Formula; Theory; Remark; Fragmentation energy at 0 K [eV]
gas-phase dissociation Hf(OMe)2⁻ → Hf(OMe) + OCH3⁻; ωB97M-V//ωB97X-D3(BJ); not checked against measurements; 3.76